First-principles data

OH adsorbed on Ir(111) already carrying 7.8 Cl adatoms per square nanometre, lateral cell area: 1.03 nm² | rev-vdW-DF2 (remark: the layer rearranges into a higher form than its reference, and a lower one may exist; the search may have missed a lower arrangement of the layer) | shortest bond from adsorbate O to surface Ir 1.93 Å | O-H bond length within the adsorbate 0.99 Å